Calculated properties

crystal & space group & case & functional & remark & result \\
\hline
LaAgMgAl4 & P4/mmm & - & hybrid DFT (HSE06) & - & formation energy -0.19 eV per atom \\
SrSc3Zn2 & P4/mmm & - & DFT (PBEsol) & without LO-TO splitting & highest zone-center phonon frequency 203 cm⁻¹ \\
NaAgCdGeSe₄ & I4̄ & +1% uniaxial strain along [100], other dimensions held & DFT (r2SCAN) & - & computed smallest direct gap 1.270 eV \\
BeZn₂S₃ & Imm2 & at 9 GPa & DFT (r2SCAN) & - & static dielectric constant 7.5 \\
ordered K₀.₂₅Rb₀.₇₅BrF & Amm2 & - & DFT (r2SCAN) & - & static dielectric constant 8.2 \\
CdSnPAs & I2₁2₁2₁ & +2% biaxial strain in the (100) plane & DFT (r2SCAN) & - & volume 27.3 Å³ per atom \\
Ag₂CaPbCl₆ & R3 & - & MACE-MPA-0 (machine-learned potential) & - & volume 28.0 Å³ per atom \\
AuAgBr₆ & P312 & - & DFT (PBEsol) & - & elastic constant C44 7.45 GPa; Poisson's ratio (Hill average) 0.382; longitudinal speed of sound in a polycrystal 2.618 km/s; transverse speed of sound in a polycrystal 1.146 km/s; elastic Debye temperature 129.6 K \\
Sr₂NiCuAs₂ & P6̄m2 & on the lattice of Sr2NiCuP2 & PBEsol+DMFT & - & largest lasting moment of a d shell in the paramagnet 0.111 μB; largest instantaneous moment of a d shell 0.933 μB; mass enhancement of the quasiparticles 1.276 \\
Cs₂NaLi₃F₆ & C2 & - & hybrid DFT (HSE06) & - & computed band gap 8.91 eV \\
ordered MgAuAl₀.₇₅Ga₀.₂₅ & P4̄3m & - & PET-OMAD-S (machine-learned potential) & - & shear modulus (Hill average) 24.71 GPa; Young's modulus (Hill average) 66.67 GPa; highest zone-centre vibration of the computed cell 277.6 cm⁻¹; energy of mixing from MgAuGa and MgAuAl in the F-43m structure 0.053 meV/atom; Poisson's ratio (Hill average) 0.349; longitudinal speed of sound in a polycrystal 3.826 km/s \\
Si₃Ge₂Sn & I4̄m2 & at 1 GPa & DFT (r2SCAN) & - & lowest optical phonon at the zone centre (negative if imaginary) 69.23 cm⁻¹; mean lattice thermal conductivity at 300 K 30.36 W/(m K); lattice thermal conductivity across the c axis at 300 K 35.56 W/(m K); mean lattice thermal conductivity at 300 K with a single isotope of each element 33.91 W/(m K) \\